Task: estimate the WC result for Ba2MgInZn2Ga4 (C222).
Answer: ΔEf -0.40 eV atom⁻¹

Q: What does PET-OMat-S (machine-learned potential) give for orthorhombic AuIrMoV (Pmmm, #47)?
A: The ΔEf is -0.10 eV atom⁻¹.

Q: What does SevenNet-l3i5+D3(BJ) (machine-learned potential) give for rhombohedral Bi2CaS4 (R-3m, #166)?
A: The ΔEf is -0.99 eV atom⁻¹.

Q: What does r2SCAN meta-GGA give for cubic AgCuYCa (F-43m, #216)?
A: The ΔEf is -0.19 eV atom⁻¹.

Task: estimate the SevenNet-l3i5 (machine-learned potential) result for rhombohedral TlK2AsI6 (R3, #146).
Answer: ΔEf -0.91 eV atom⁻¹

Q: What does DFT (PBEsol) give for hexagonal InV4C2Sb (P-6m2, #187)?
A: The ΔEf is -0.39 eV atom⁻¹.

Task: estimate the HSE06 hybrid DFT result for trigonal WNb3Ta2C6 (P3m1, #156) (remark: doubtful: it includes the strain energy of another functional's geometry).
Answer: ΔEf -0.55 eV atom⁻¹

Task: estimate the DFT (PBEsol) result for LaTa2Ru3 (P4/mmm).
Answer: ΔEf -0.30 eV atom⁻¹